Task: estimate the HISS result for rhombohedral BaSiF6 [R-3m] (uniaxial [0001] strain of +3%).
Answer: calculated minimum direct band gap 11.24 eV, energy relative to the unstrained structure 3.588 meV per atom and axial stress under uniaxial loading (tensile positive) 2.724 GPa

Task: estimate the PET-OMat-S (machine-learned potential) result for InAuSb2 [P-4m2] (remark: doubtful: it relaxed to a cell whose proportions differ from the given one's by over 8%).
Answer: heat of formation 0.01 eV/atom

Task: estimate the r2SCAN+D3(BJ) result for monoclinic Ca2CdBr6 [C2/m].
Answer: me* 0.43 mₑ

Task: estimate the DFT-PBEsol result for CdZnSi2P4 [I-4].
Answer: direction-averaged n(0) 3.328

Task: estimate the DFT-PBEsol result for orthorhombic Ba2Zn2GePb [Amm2].
Answer: average volume per atom 29.3 A^3/atom

Q: What does vdW-DF3-opt1 give for tetragonal BePbSb2 [I-42d]?
A: The heat of formation is 0.12 eV/atom.

Task: estimate the DFT (r2SCAN) result for orthorhombic Zn3SSe2 [Imm2].
Answer: calculated minimum direct band gap 2.060 eV

Q: What does DFT (r2SCAN) give for tetragonal Al5P2AsBi2 [I-4m2]?
A: The hole effective mass mh* harmonically averaged over directions is 0.358 mₑ.

Q: What does DFT-PBEsol give for GeS2 [I-42d] (-1.5% biaxial strain in the (001) plane)?
A: The energy relative to the unstrained structure is 0.689 meV per atom and the avg. in-plane stress (+ = tension) is -0.190 GPa.

Q: What does hybrid DFT (HSE06) give for tetragonal Co2ZnSn [I4/mmm]?
A: The D(E) averaged from about 0.4 eV below to about 0.4 eV above EF is 0.486 states/eV per atom, the near-EF spin polarization is -65.54 % and the highest spin moment of any atom is 1.780 μ_B.

Task: estimate the PET-OMat-S (machine-learned potential) result for trigonal Be5CdTe6 [P31m].
Answer: heat of formation -0.37 eV/atom

Q: What does Stillinger-Weber (force field) give for orthorhombic Hg3SeTe2 [Pmm2]?
A: The average volume per atom is 31.8 A^3/atom.

Task: estimate the DFT-PBEsol result for hexagonal Y3CuSnS7 [P6_3] (biaxial ε∥ = +3%, (0001) plane).
Answer: energy relative to the unstrained structure 7.987 meV per atom and avg. in-plane stress (+ = tension) 2.174 GPa

Task: estimate the TM result for tetragonal MgZnSi2As4 [I-4].
Answer: me* 0.34 mₑ

Task: estimate the DFT (r2SCAN) result for rhombohedral MoSbF6 [R-3] (remark: doubtful: two programs disagree under PBEsol).
Answer: average volume per atom 15.8 A^3/atom

Q: What does PET-OMat-S (machine-learned potential) give for tetragonal Sb3Al2N5 [I-4m2]?
A: The minimum optical phonon frequency ω_min at the Γ point (imaginary modes negative) is -33.32 cm⁻¹.